Q: What does VASP (PBE) give for NV⁻ + Si(side) in a diamond host with lattice strain (+0.1%, +0.1%, −2%)?
A: The zero-field splitting D is 3006 MHz, the rhombic zero-field splitting is 412 MHz and the A_iso(¹³C, C1) is 108 MHz.